{"compound": "c-Si", "system": "Li-Au pair (Li_i–Au_Si), charge +1, spin 3/2, about C3v symmetry, nucleus: Au with 4 Si at 2.42 to 2.47 Å and 1 Li at 2.47 Å, part of the defect and with the most spin", "method": "r2SCAN on HSE06 geometries", "remark": "transition-metal guests' couplings missed their lab check; the ground state is unsure; the orbital term is left out, and may be large", "isotropic hyperfine parameter a for ¹⁹⁷Au [MHz]": -29.0, "axial hyperfine constant b of the ¹⁹⁷Au nucleus (where A∥ = a + 2b) [MHz]": 0.24}